hydroxylated wurtzite ZnO(0001), with 5.6 bridging OH per nm², reaction O-[C3H9Si]* + MoCl5 → O-MoCl4* + [C3H9Si]Cl at a full inhibitor layer of (dimethylamino)trimethylsilane (bound by SiMe3(NMe2) + H* → SiC3H9* + C2H7N; 2.8 per nm²), 1.44 nm² cell; r²SCAN+rVV10 (remark: a surface atom is drawn up, over an unknown barrier; may be too low, as electrons probably enter the slab's coarsely sampled conduction band; other bonds change too; the polar slab has an unscreened field); dTS(Si–Cl), reacting atoms 2.61 Å; dTS(Mo–O), reacting atoms 1.75 Å; dTS(Si–O), reacting atoms 1.86 Å; dTS(Mo–Cl), reacting atoms 2.50 Å
clean TiN(100) surface, reaction C2H5S2* → C2H4S + S* + H* at a full inhibitor layer of 1,2-ethanedithiol (bound by ethanedithiol → C2H5S2* + ½ H2; 3.4 per nm²), cell footprint 1.78 nm²; r²SCAN+rVV10; Bader partial charge on the reacting Ti atom in the transition-state structure 1.88 e; Bader partial charge on the reacting N atom in the transition-state structure -1.71 e; Bader partial charge on the reacting H atom in the transition-state structure 0.38 e
hexagonal La2O3(0001) surface with a hydroxyl density of 10.0 OH/nm², reaction O-H* + HfCp(NMe2)3 → O-Hf(NMe2)3* + CpH (HfCp(NMe2)3 = (cyclopentadienyl)tris(dimethylamido)hafnium), 10 Pa gas pressure, 1.20 nm² cell; transition-state theory on HSE06-D3(BJ)//r²SCAN+rVV10 (remark: r2SCAN+rVV10 missed its lab check on sticking probabilities; a lower path may exist; includes a rearrangement of the surface; other bonds change too; the slab has a lower form; the surface has many forms, and lower ones may exist; with estimated vibrations); log10 of the net rate per site in s⁻¹ at 150 °C, ignoring competing reactions 3.9; log10 of the net rate per site in s⁻¹ at 250 °C, ignoring competing reactions 2.4; log10 of the net rate per site in s⁻¹ at 350 °C, ignoring competing reactions 1.2; log10 of the net rate per site in s⁻¹ at 450 °C, ignoring competing reactions 0.2
hydroxylated rutile-type SnO2(110) with 4.7 μ1-OH and 4.7 μ2-OH per nm², reaction O-H* + MoO2Cl2 → O-MoO2Cl* + HCl, 10 Pa gas pressure, 1.29 nm² cell; transition-state theory on optB88-vdW//r²SCAN+rVV10 (remark: r2SCAN+rVV10 missed its lab check on sticking probabilities; sensitive to the slab's thickness); log10 of the net rate per site in s⁻¹ at 150 °C, ignoring competing reactions 1.9; log10 of the net rate per site in s⁻¹ at 250 °C, ignoring competing reactions 1.5; log10 of the net rate per site in s⁻¹ at 350 °C, ignoring competing reactions 1.2; log10 of the net rate per site in s⁻¹ at 450 °C, ignoring competing reactions 1.0
β-Si3N4(0001) with Si-H and NH surface densities of 6.0 and 6.0 nm⁻², bis(ethylcyclopentadienyl)ruthenium adsorbed, cell footprint 1.50 nm²; HSE06-D3(BJ)//r²SCAN+rVV10 (remark: not checked against measurements); adsorption energy for molecular (undissociated) adsorption, negative if favorable -0.93 eV
m-HfO2(-111) with surface hydroxyls present as bridging OH (2.3 nm⁻²) and terminal OH (2.3 nm⁻²), bis(ethylcyclopentadienyl)ruthenium adsorbed, cell footprint 1.31 nm²; transition-state theory on ωB97M-V//r²SCAN+rVV10 (remark: not checked against measurements); Arrhenius parameter Ea of molecular desorption at 250 °C 1.09 eV; log10[k_des,mol (s⁻¹)] at 150 °C 4.7; log10[k_des,mol (s⁻¹)] at 250 °C 7.2; log10[k_des,mol (s⁻¹)] at 350 °C 8.9; log10[k_des,mol (s⁻¹)] at 450 °C 10.1
amorphous SiO2 with 4.1 OH per 100 Å² of surface, reaction [C4H12NSi]* + Mo(MeCp)(CO)2(NO) → [C4H12NSi]Mo(MeCp)(CO)(NO)* + CO (Mo(MeCp)(CO)2(NO) = dicarbonyl(methylcyclopentadienyl)(nitrosyl)molybdenum) at a full inhibitor layer of bis(dimethylamino)dimethylsilane (bound by SiMe2(NMe2)2 + H* → SiC4H12N* + C2H7N; 2.1 per nm²), less one molecule per cell,, 10 Pa gas pressure, 1.45 nm² cell; transition-state theory on ωB97M-V//r²SCAN+rVV10 (remark: not checked against measurements; an unconfirmed saddle; one patch of a glass that a learned potential made; the reference layer relaxed to a lower form; the slab has a lower form; with estimated vibrations); log10 of the rate constant from the adsorbed state in s⁻¹ at 250 °C -8.7
bare ruthenium(10-10), reaction [C6H5N]H* + Ru(EtCp)2 → [C6H5N]Ru(EtCp)* + EtCpH (Ru(EtCp)2 = bis(ethylcyclopentadienyl)ruthenium) at a full inhibitor layer of aniline (bound by aniline → C6H6N* + ½ H2; 3.3 per nm²), cell footprint 0.92 nm²; rev-vdW-DF2//r²SCAN+rVV10 (remark: not checked against measurements; a spectator ligand has slipped on or left its metal; an unconfirmed saddle; its electronic state is in doubt; r2SCAN+rVV10's magnetism here may be an artefact); apparent barrier (transition state vs. separated reactants) 2.44 eV
bare Cu(111), reaction Ir(MeCp)(chd) → Ir(MeCp)* + chd* (Ir(MeCp)(chd) = (1,3-cyclohexadiene)(methylcyclopentadienyl)iridium), 0.88 nm² cell, gas at 10 Pa; transition-state theory on optB88-vdW//r²SCAN+rVV10 (remark: r2SCAN+rVV10 missed its lab check on sticking probabilities; a by-product's leaving isn't counted; the product can fall back, so it assumes a further step that takes 1 s; with estimated vibrations); log10 of the net rate per site in s⁻¹ at 150 °C, ignoring competing reactions -1.7; log10 of the net rate per site in s⁻¹ at 250 °C, ignoring competing reactions -2.0; log10 of the net rate per site in s⁻¹ at 350 °C, ignoring competing reactions -3.3; log10 of the net rate per site in s⁻¹ at 450 °C, ignoring competing reactions -4.4
bare cubic-phase TaN(100) with a distortion, reaction MoOF4 → MoF4* + O*, cell footprint 1.54 nm²; r²SCAN+rVV10 (remark: this method missed its lab check on barriers; a lower path may exist; a structure isn't fully relaxed; the ideal slab's distortion is peculiar to this cell); transition-state energy relative to the adsorbed state 1.31 eV; apparent barrier (transition state vs. separated reactants) -5.25 eV
Si(100)-(2×1), with one H on each dimer atom, carrying the product of Ru(chd)(CO)3 → Ru(chd)(CO)2* + CO, reaction RuH(chd)(CO)2* + H2 → RuH(chd)(CO)(H2)* + CO, 1.18 nm² cell, gas at 10 Pa; transition-state theory on r²SCAN+rVV10 (remark: not checked against measurements; an unconfirmed saddle; other bonds change too; the saddle may be that of another motion; with estimated vibrations); Arrhenius activation energy of the surface reaction starting from the adsorbed state at 250 °C 1.84 eV; log10 of the prefactor of the reaction from the adsorbed state in s⁻¹ at 250 °C 9.8; log10 of the rate constant from the adsorbed state in s⁻¹ at 250 °C -8.0; log10 of the backward rate constant (s⁻¹) at 250 °C 10.1; log10 of the reactive uptake coefficient at 250 °C -20.7
bare WC(0001), W-terminated, tricarbonyl(trimethylenemethane)ruthenium adsorbed on a full inhibitor layer of (dimethylamino)trimethylsilane (bound by SiMe3(NMe2) → SiC4H12N* + CH3*; 1.1 per nm²), cell footprint 0.88 nm²; optB88-vdW//r²SCAN+rVV10 (remark: not checked against measurements); adsorption energy for molecular (undissociated) adsorption, negative if favorable -3.14 eV
amorphous Al2O3 with 7.2 OH per nm², reaction O-[C3H9Si]* + ZnEt2 → O-ZnEt* + [C3H9Si]Et (ZnEt2 = diethylzinc) at a full inhibitor layer of (dimethylamino)trimethylsilane (bound by SiMe3(NMe2) + H* → SiC3H9* + C2H7N; 2.7 per nm²), less one molecule per cell,, 1.11 nm² cell; ωB97M-V//r²SCAN+rVV10 (remark: not checked against measurements; one patch of a glass that a learned potential made; the slab has a lower form); apparent barrier (transition state vs. separated reactants) 1.18 eV; transition-state energy relative to the adsorbed state 2.47 eV; reaction energy with the products still adsorbed, referenced to the separated reactants -0.02 eV; overall reaction energy, separated reactants to separated products 0.63 eV
bare C54-TiSi2(001), reaction C2H5O* + H2O → EtOH + OH* at a full inhibitor layer of ethanol (bound by EtOH → C2H5O* + H*; 5.1 per nm²), 1.57 nm² cell, gas at 10 Pa; transition-state theory on rev-vdW-DF2//r²SCAN+rVV10 (remark: r2SCAN+rVV10 missed its lab check on layers' densities and losses; other bonds change too; the reference surface relaxed to a lower form; the slab has a lower form; the surface rearranged as it relaxed); Arrhenius activation energy of the gaseous product's desorption step, 250 °C 0.82 eV; log10 k_des (k_des in s⁻¹) for the gaseous product at 250 °C 9.5
Ru(0001) surface covered by disordered RuO2 with 3.8 OH/nm² (Ru native-oxide model), MoCl5 adsorbed on a full inhibitor layer of butanethiol (bound by BuSH + OH* → C4H9S* + H2O; 3.8 per nm²), less one molecule per cell,, cell footprint 1.57 nm²; transition-state theory on rev-vdW-DF2//r²SCAN+rVV10 (remark: not checked against measurements; it binds more strongly between the inhibitors; its electronic state is in doubt; one patch of a glass that a learned potential made; rates may be too high at low temperature; the adsorbed precursor is ionized, so this holds only at about one per cell; the reference layer relaxed to a lower form; with estimated vibrations); Arrhenius parameter Ea of molecular desorption at 400 °C 0.85 eV; log10[k_des,mol (s⁻¹)] at 250 °C 8.6; log10[k_des,mol (s⁻¹)] at 400 °C 10.5; log10[k_des,mol (s⁻¹)] at 550 °C 11.6
native oxide of molybdenum, modeled as amorphous MoO3 with 4.1 OH per nm², reaction Ru(tmm)(CO)3 → Ru(tmm)(CO)2* + CO (Ru(tmm)(CO)3 = tricarbonyl(trimethylenemethane)ruthenium) at a full inhibitor layer of butylphosphonic acid (bound by BuPO3H2 + OH* → PC4H10O3* + H2O; 3.4 per nm²), less one molecule per cell,, 10 Pa gas pressure, 1.46 nm² cell; transition-state theory on rev-vdW-DF2//r²SCAN+rVV10 (remark: not checked against measurements; a structure isn't fully relaxed; from a constrained structure, not a true saddle; one patch of a glass that a learned potential made; the reference layer relaxed to a lower form; with estimated vibrations); log10 of the net rate per site in s⁻¹ at 150 °C, ignoring competing reactions -22.4; log10 of the net rate per site in s⁻¹ at 250 °C, ignoring competing reactions -18.0; log10 of the net rate per site in s⁻¹ at 350 °C, ignoring competing reactions -15.1
Cl-terminated Si0.5Ge0.5(100)-(2×1) (one Cl per dimer atom), reaction Cl* + SiH3Cl → H* + SiH2Cl2, 10 Pa gas pressure, 1.22 nm² cell; transition-state theory on ωB97M-V//r²SCAN+rVV10 (remark: r2SCAN+rVV10 missed its lab check on sticking probabilities; one random arrangement of the alloy); Arrhenius activation energy of the surface reaction starting from the adsorbed state at 250 °C 1.52 eV; log10 of the rate constant from the adsorbed state in s⁻¹ at 250 °C -3.7; log10 of the backward rate constant (s⁻¹) at 250 °C -2.7; log10 of the reactive uptake coefficient at 250 °C -17.3
OH/H2O-terminated GaN(0001), with OH on 3/4 and H2O on 1/4 of the topmost Ga atoms, tetrakis(dimethylamido)hafnium adsorbed, cell footprint 1.05 nm²; optB88-vdW//r²SCAN+rVV10 (remark: not checked against measurements; a lower, reacted state exists; the polar slab has an unscreened field; the slab has a lower form); adsorption energy for molecular (undissociated) adsorption, negative if favorable -1.16 eV
bare Mo(110) versus aminated monoclinic HfO2(001), with 3.8 bridging NH2 and 3.8 bridging OH per nm², initial uptake of MoO2Cl2 with no inhibitor, precursor at 10 Pa; transition-state theory on rev-vdW-DF2//r²SCAN+rVV10 (no better than guessing on published processes) (remark: this method missed its lab check on sticking probabilities; first steps on ideal surfaces, not a film's selectivity; the limits are for a further step that takes 1 s or no time; the slab has a lower form; this approach missed its lab check on selectivity; uptake on Mo(110) may be too high; uptake on nitrided HfO2 may be too high); lower limit of log10 of the uptake rate on Mo(110) over that on nitrided HfO2 (400 °C) 0.2; lower limit of log10 of the uptake rate on Mo(110) over that on nitrided HfO2 (550 °C) 0.8; upper limit of log10 of the uptake rate on Mo(110) over that on nitrided HfO2 (400 °C) 1.8; upper limit of log10 of the uptake rate on Mo(110) over that on nitrided HfO2 (550 °C) 2.3
bare cobalt(0001), reaction CoCp2 → Co(C5H5)* + C5H5* (CoCp2 = bis(cyclopentadienyl)cobalt) at a full inhibitor layer of acetic acid (bound by AcOH → C2H3O2* + ½ H2; 6.8 per nm²), less one molecule per cell,, cell footprint 1.47 nm²; optB88-vdW//r²SCAN+rVV10 (remark: not checked against measurements; a structure isn't fully relaxed; from a constrained structure, not a true saddle; the inhibitors move aside, over an unknown barrier); apparent barrier (transition state vs. separated reactants) 3.39 eV; change in transition-state energy due to the inhibitor (inhibited − uninhibited, most favorable site on each) 4.22 eV
bare tungsten(110), tetrakis(dimethylamido)hafnium adsorbed on a full inhibitor layer of pentanenitrile (bound by BuCN → C5H8N* + ½ H2; 2.7 per nm²), less one molecule per cell,, cell footprint 1.48 nm²; r²SCAN+rVV10 (remark: not checked against measurements); adsorption energy for molecular (undissociated) adsorption, negative if favorable -1.06 eV
H-terminated Ge(100)-(2×1), one H per surface dimer atom, reaction Ru(tmm)(CO)3 → Ru(tmm)(CO)2* + CO (Ru(tmm)(CO)3 = tricarbonyl(trimethylenemethane)ruthenium), cell footprint 1.28 nm²; ωB97M-V//r²SCAN+rVV10 (remark: not checked against measurements); reaction energy with the products still adsorbed, referenced to the separated reactants 0.11 eV; overall reaction energy, separated reactants to separated products 0.23 eV; desorption energy of the gaseous by-product 0.12 eV
bare NiAl(110), bis(ethylcyclopentadienyl)ruthenium adsorbed on a full inhibitor layer of aniline (bound by aniline → C6H6N* + ½ H2; 4.3 per nm²), 0.92 nm² cell, gas at 10 Pa; transition-state theory on r²SCAN+rVV10 (remark: not checked against measurements; with estimated vibrations); log10(θ) at adsorption-desorption equilibrium for the intact molecule, 250 °C, reactions ignored -7.9
bare Mo(110), bis(acetylacetonato)dicarbonylruthenium adsorbed, 1.54 nm² cell, gas at 10 Pa; transition-state theory on r²SCAN+rVV10 (remark: the adsorbed molecule has a nearly broken bond); log10(θ) at adsorption-desorption equilibrium for the intact molecule, 250 °C, reactions ignored 0.0
Cu2O(100) surface bearing 5.6 bridging OH groups per nm², representing the native oxide of copper, reaction Ru(cymene)(chd) → C16H21Ru* + H* (by C-H scission, and then H2O leaves to the gas, taking the surface's OH with it; Ru(cymene)(chd) = (1,3-cyclohexadiene)(p-cymene)ruthenium), cell footprint 1.43 nm²; rev-vdW-DF2//r²SCAN+rVV10 (remark: not checked against measurements; the gaseous product is hardly bound there); reaction energy with the products still adsorbed, referenced to the separated reactants 0.37 eV